According to PBEsol, CuSi [Immm] (P = 5 GPa) (remark: without LO-TO splitting) has a highest-frequency Γ mode without LO–TO splitting of 451 cm^-1.
At the r2SCAN level, Cd₃Hg₂S₄Te [Imm2] (P = 2 GPa) (remark: without LO-TO splitting) shows a highest-frequency Γ mode without LO–TO splitting of 282 cm^-1.
According to PET-MAD-S 1.6 (machine-learned potential), Ti6MoAlC4 [P-6m2] (remark: without LO-TO splitting) has a highest-frequency Γ mode without LO–TO splitting of 631 cm^-1.
At the r2SCAN level, Cd₅SeTe₄ [R3m] (remark: without LO-TO splitting) shows a highest-frequency Γ mode without LO–TO splitting of 183 cm^-1.
According to HSE03, Fe₃GaAl₂ [P4/mmm] (remark: doubtful: it relaxed to a cell whose proportions differ from the given one's by over 8%; without LO-TO splitting) has a highest-frequency Γ mode without LO–TO splitting of 325 cm^-1.
At the r2SCAN level, MoIr2Al [P4/mmm] (remark: without LO-TO splitting) shows a highest-frequency Γ mode without LO–TO splitting of 376 cm^-1.
According to rigid-ion Morse (force field), MgAl₂TiO₆ [R3] (remark: without LO-TO splitting) has a highest-frequency Γ mode without LO–TO splitting of 851 cm^-1.
According to PBEsol, MgTiCuZn [F4̄3m] (P = 5 GPa) (remark: without LO-TO splitting) has a highest-frequency Γ mode without LO–TO splitting of 312 cm^-1.